Simulation summary

crystal & space group & case & method & remark & result \\
\hline
non-crystalline silicon oxycarbide containing 9 atom % C but no H (simulation cell Si$_{42}$C$_{10}$O$_{64}$) & - & reaction Si-O + HCl → Si-Cl + H-O of one molecule with one Si-O bond, at one 1.66 Å bond picked as typical, with the attacked Si bonded to 3 O and 1 C, and the leaving O to 2 Si at an angle of 129° to the bond, before the molecule comes & r2SCAN+rVV10 & the glass is a bond-switching model & Bader charge of the attacked Si 3.14 e; Bader charge of the leaving O -1.63 e \\
underdense amorphous InGaZnO$_{4}$ of density 4.75 g/cm³ & - & In atom (neighbours O at 2.03, 2.12 and 2.17 Å; H at 1.71 Å; nearest metal Zn at 3.03 Å; 1.71 Å from the defect) at an O vacancy holding two H (charge 0; as two H on metals; the missing O was bonded to 2 In and 1 Zn; nearest metals In at 2.1 Å, In at 2.5 Å, Zn at 2.5 Å, Zn at 2.6 Å and Zn at 3.7 Å) & r2SCAN ΔSCF & not checked against measurements; a learned potential made the glass & core-level In 3d binding-energy shift (relative to its element's mean in the defect-free film) 0.24 eV \\
free-standing rutile (P42/mnm) GeO$_{2}$(101) slab with 6 cation layers & - & 2×1 slab, coverage of 1 H$_{2}$O per 46 Å² on each face & r2SCAN on r2SCAN+rVV10 geometries & not checked against measurements & energy relative to the bulk rutile (P42/mnm) phase and free H2O at 0 K 297.5 meV per cation \\
gas-phase dissociative electron attachment e⁻ + YH(NHMe)2 → Y(NHMe)2 + H⁻ & - & - & B2GP-PLYP-D3(BJ)//ωB97X-D3(BJ) & not checked against measurements & thermochemical threshold energy at 0 K 2.43 eV \\
sodium–cadmium neutral-atom pair in isolation & - & lowest-energy state found, with respect to the isolated atoms & scalar-relativistic PBE0 & not checked against measurements & interaction energy (1.8 Å apart) 4.618 eV; interaction energy (2 Å apart) 2.456 eV; interaction energy (2.2 Å apart) 1.268 eV; interaction energy (2.4 Å apart) 0.597 eV; interaction energy (2.6 Å apart) 0.223 eV; interaction energy (2.8 Å apart) 0.022 eV \\
amorphous InGaZnO_x (In/Ga/Zn molar ratio 5/1/3) & - & O atom (bonded to 1 In, 1 Ga and 2 Zn at 1.86 to 2.35 Å) (the higher in coupling of 2 such), defect-free quenched configuration #1 & r²SCAN & such values missed their lab check; a learned potential made the glass & quadrupole coupling C_Q of ¹⁷O 1.93 MHz; field-gradient asymmetry η 0.85 \\
Mo(110)-(2×1)-O (θ = 1/2, 3-fold hollow sites) & - & Si atom (in C3H9Si; bonded to 3 C, and to O of the surface) of reacted SiHMe3 (split into C3H9Si (on O) and H (on Mo)), at a coverage of 0.89/nm² & r2SCAN ΔSCF on r2SCAN+rVV10 geometries & not checked against measurements; other products may be lower & core-level Si 2p3/2 binding-energy shift (relative to Si bonded to H and 3 C in gaseous SiHMe3, after adding the adsorbate-free surface's work function) 0.05 eV; initial-state part of the Si 2p3/2 shift (relative to Si bonded to H and 3 C in gaseous SiHMe3, after adding the adsorbate-free surface's work function) 1.79 eV; final-state (screening) part of the Si 2p3/2 shift (relative to Si bonded to H and 3 C in gaseous SiHMe3, after adding the adsorbate-free surface's work function) -1.74 eV \\
NTi & Fm-3m & Fe diffusion by exchange with a vacancy, on the Ti sublattice, in a pair with one Ti vacancy & PBEsol on r2SCAN geometries & not checked against measurements; activation energies built on it missed their lab check & migration barrier (in all three dimensions) 3.11 eV; top of the highest hop in which the guest moves (above the lowest guest-vacancy pair) 1.53 eV \\
rearranged fluorinated wurtzite ZnO(10-10) with surface F, after 1.5 O/nm² are each replaced by 2 F & - & reaction O(surface) + F2(g) → 2 F(surface) + 1/2 O2(g), periodic surface cell, 1.34 nm² in area & r2SCAN+rVV10 & not checked against measurements; a rebuilt layer, which a real surface needn't reach & mean reaction energy (from zero up to this coverage) -4.80 eV \\
m-HfO$_{2}$ & - & interstitial Li atom (Li$_{i}$), N↑ − N↓ equivalent to 1 μB at q = 0 and 0 μB at q = -1 & DD-r2SCAN & one charge is never the lowest (negative U) & mass-weighted displacement ΔQ between the charge states (0/-1) 2.68 amu^½ Å; largest displacement of an atom between the charge states (0/-1) 0.16 Å \\
F/RuSi(110) with mixed Ru/Si termination (CsCl-type) & - & slab area 0.97 × 10⁻¹⁴ cm² per cell & optB88-vdW//rev-vdW-DF2 & not checked against measurements; the surface itself rearranges & mean formation energy per adsorbate (12.3 per nm², against F2(g)) -3.41 eV \\
Si & Fd-3m & Mo interstitial at the 90° Shockley partial dislocation, Burgers vector 1/6⟨112⟩, line along ⟨110⟩, glide plane (111), core structure: glide set, with the double-period reconstruction, one defect per 15.4 Å of line & r²SCAN & - & distance from Mo to its nearest atom (in the bulk, charge 0) 2.44 Å; Löwdin charge of Mo (in the bulk, charge 0) 0.10 e; relaxation volume (in the bulk, charge 0) 3.0 Å³ \\
nitrogen-on-oxygen substitutional defect in amorphous indium-gallium-zinc oxide (In:Ga:Zn molar ratio of 3:2:1) & - & oxygen position formerly bound to one gallium (2.00 Å) and three indium atoms (2.15, 2.17, 2.23 Å) & HSE & a learned potential made the glass; not checked against measurements, and a related check on crystals missed; a single hole may be bound too weakly; one site in one model & effective correlation energy U -0.11 eV \\
antipolar orthorhombic Pbca Hf$_{0.5}$Zr$_{0.5}$O$_{2}$ with a lead cation fraction of 6.25% and a compensating oxygen-vacancy concentration of 3.12% of O sites & - & stress-free, Hf$_{15}$Zr$_{15}$Pb$_{2}$O$_{62}$ SQS supercell, one configuration & r2SCAN+rVV10 & - & mean Bader charge of Pb 1.37 e; mean Bader charge of Hf 2.72 e; mean Bader charge of Zr 2.68 e; mean Bader charge of O -1.35 e \\
indium gallium oxide (amorphous, 2 In per 1 Ga) & - & In atom (bonded to 5 O; to 6 O without the defect; 2.49 Å from the defect) at interstitial H (charge +1; as a hydroxyl; nearest metals In at 2.5 Å, In at 2.6 Å, Ga at 2.6 Å, In at 2.6 Å and In at 2.7 Å) & r²SCAN & such values missed their lab check, which had only other elements; a learned potential made the glass & quadrupole coupling C_Q of ¹¹⁵In 217 MHz; field-gradient asymmetry η 0.59 \\
zinc-blende GeSi & - & interstitial W atom (W$_{i}$), ordered structure, neutral charge state & GGA-PBEsol & from a small supercell, whose images affect the defect strongly & distance from W to Si (the 4 nearest Si) 2.46 Å; distance from W to Ge (the 6 nearest Ge) 2.82 Å \\
an isolated pair of neutral Ga and Bi atoms & - & lowest electronic state found, head-on collision, by centre-of-mass energy & scalar-relativistic LDA & not checked against measurements; lacks spin-orbit coupling, which matters here & distance of closest approach (at 1 eV) 1.913 Å; distance of closest approach (at 3 eV) 1.818 Å; distance of closest approach (at 10 eV) 1.636 Å; distance of closest approach (at 30 eV) 1.417 Å; distance of closest approach (at 100 eV) 1.157 Å \\
Ge$_{5}$La$_{2}$Ru$_{3}$ & Ibam & r2SCAN cell and atomic positions, with b > a > c & r2SCAN+SOC & - & product ρλ of resistivity and mean free path (constant mean free path, along a) 81.8 ×10⁻¹⁶ Ω m²; product ρλ of resistivity and mean free path (constant mean free path, along b) 142 ×10⁻¹⁶ Ω m²; product ρλ of resistivity and mean free path (constant mean free path, along c) 56.5 ×10⁻¹⁶ Ω m²; product ρλ of resistivity and mean free path (constant mean free path, from the conductivity's mean over directions) 81.1 ×10⁻¹⁶ Ω m² \\
amorphous InGaZnO_x (In/Ga/Zn molar ratio 3/1/2) & - & Zn atom (bonded to 4 O; 3.59 Å from the defect) at an O vacancy holding two H (charge 0; as two H on metals; the missing O was bonded to 4 In; nearest metals In at 1.9 Å, In at 2.2 Å, In at 2.4 Å, In at 2.4 Å and Ga at 3.4 Å) & HSE06 on r2SCAN geometries & such values missed their lab check; a learned potential made the glass & quadrupole coupling C_Q of ⁶⁷Zn -27.7 MHz \\
lanthanum-doped TiO$_{2}$ anatase (2 La in place of titanium and 1 vacant oxygen site in 8 formula units) & - & lowest-energy configuration found, zero stress, space group P1, axes of the ideal anatase cell with a ≤ b & DFT-LDA & the same calculation in PBEsol on the r2SCAN+rVV10 structure missed its lab check; the anatase cell is probably only metastable; the anatase cell is partly reconstructed & optical permittivity along a 5.27; optical permittivity along b 4.93; optical permittivity along c 4.99 \\
BuSH adsorbed on bare anatase TiO2(101) & - & molecularly adsorbed at 0.86 per nm² & r2SCAN+rVV10 & - & shortest bond from adsorbate S to surface Ti 2.71 Å; shortest hydrogen bond (S-H···O, from the adsorbate's H to the acceptor) 2.24 Å; largest change in S-C bond length on adsorption 0.014 Å \\
amorphous In-Ga-Zn oxide (In:Ga:Zn = 10:1:1) & - & O atom (neighbours In at 2.08 Å (which has 3 O), In at 2.16 Å (5 O), In at 2.18 Å (5 O), In at 2.60 Å (6 O); 2.26 Å from the defect) at an O vacancy (charge +1; the missing O was bonded to 3 In; nearest metals In at 1.7 Å, In at 2.1 Å, In at 2.7 Å, In at 3.0 Å and In at 3.5 Å) & r²SCAN & a learned potential made the glass; the structure isn't a minimum in HSE06; this form is never the stable one in HSE06 & net s spin on the atom (in its PAW sphere) 0.004 electrons; net p spin on the atom (in its PAW sphere) 0.080 electrons \\
interstitial H in amorphous In-Ga oxide (In:Ga = 1:2) & - & 180-atom sample no. 4 & DD-PBE0 & a learned potential made the glass; not checked against measurements & transition level below conduction band (+1/-1, between each charge's most stable site, counting only the hydride at -1) -0.37 eV; transition level below conduction band (+1/-1, between each charge's most stable site) -0.13 eV \\
wurtzite GaN with Sc on 33.3% of the cation sites & - & stress-free, one quasi-random Ga32Sc16N48 cell & GGA-PBEsol & the same calculation in r2SCAN+rVV10 missed its lab check & optical permittivity perpendicular to c 6.23; optical permittivity along c 6.46 \\
bare α-Al2O3(0001) & - & ordered monolayer of the alcohol C12H26O (R-OH → RO* + H*, R = dodecyl, H* on a surface anion), 3.41 molecules per nm², 2 per cell & optB88-vdW on rev-vdW-DF2 geometries & not checked against measurements & reaction energy per molecule (from the uncoated surface and the gas, negative if favourable) -3.10 eV \\
transition state of the gas-phase reaction Hf(CH3O)(MeCp)2(CH3) + Si(NH2)4 → Hf(NHSi(NH2)3)(MeCp)2(CH3) + CH3OH & - & singlet path; second reactant: a molecular model of an amino group; surface modeled: silicon nitride & ωB97X-D3(BJ) & - & H-O distance (forming bond) 1.12 Å; H-O Mayer bond order (forming bond) 0.55 \\
Au & Fm-3m & free-standing (110) slab, 1.17 nm thick,, thickness of 8 atomic planes & r²SCAN & not checked against measurements & excess energy over the bulk crystal (0 K) 0.203 eV/atom; excess energy per nominal surface area (0 K) 1.08 J/m² \\
(100)-oriented Al$_{2}$Cu surface & I4/mcm & outer planes as cut: Al2/Cu2/Al2/Al2 at depths of 0.0/1.0/1.9/3.0 Å, axes: 6.0 × 6.0 × 4.9 Å & optB88-vdW//rev-vdW-DF2 & not checked against measurements & surface energy 1.34 J/m² \\
gallium zinc oxide (amorphous, 1 Ga per 1 Zn) & - & Ga atom (neighbours O at 1.85, 1.85 and 1.85 Å; nearest metal Zn at 3.01 Å; 2.0 Å from the defect) with the most spin in its sphere at an O vacancy (charge +1; the missing O was bonded to 3 Ga; nearest metals Ga at 1.8 Å, Ga at 2.0 Å, Ga at 2.1 Å, Zn at 3.3 Å and Zn at 3.6 Å) & r²SCAN & a learned potential made the glass; this form is never the stable one in HSE06 & net s spin on the atom (in its PAW sphere) 0.108 electrons; net p spin on the atom (in its PAW sphere) 0.113 electrons; net d spin on the atom (in its PAW sphere) 0.005 electrons \\
B$_{12}$Hf & Fm-3m & relaxed using the r2SCAN functional & PBEsol + Boltzmann transport with a constant mean free path & not checked against measurements & transverse orbital magnetoresistance Δρ/ρ (averaged over three axes, with field times mean free path at 100 T nm) 0.28 %; transverse orbital magnetoresistance Δρ/ρ (averaged over three axes, with field times mean free path at 1000 T nm) 12 %; longitudinal orbital magnetoresistance Δρ/ρ (averaged over three axes, with field times mean free path at 100 T nm) 0.13 %; longitudinal orbital magnetoresistance Δρ/ρ (averaged over three axes, with field times mean free path at 1000 T nm) 5.2 % \\
hydrogenated amorphous silicon-carbon alloy (a-SiC:H) with 42 at.% H (model composition Si$_{40}$C$_{44}$H$_{60}$) & - & reaction Si-CH3 + H2O → Si-OH + CH4 of one molecule with one Si-CH3 bond, at the bond with the most stable TS found & r2SCAN+rVV10 & barely checked against measurements; the glass is a bond-switching model; probably about 0.2 eV too low, to judge by coupled cluster on molecules & activation barrier (from the molecule's lowest state beside the bond) 1.75 eV \\
D024 HfPd$_{3}$ & P6$_{3}$/mmc & relaxed using the r2SCAN functional & r2SCAN+SOC + Boltzmann transport with a constant mean free path & the same calculation in r2SCAN missed its lab check; a component's sign depends on the scattering that is assumed & ordinary weak-field Hall coefficient at 295 K (negative if electron-like) (field along a) -3.61 ×10⁻¹⁰ m³/C; ordinary weak-field Hall coefficient at 295 K (negative if electron-like) (field along c) 16.5 ×10⁻¹⁰ m³/C; ordinary weak-field Hall coefficient at 295 K (negative if electron-like) (averaged over directions) 3.11 ×10⁻¹⁰ m³/C \\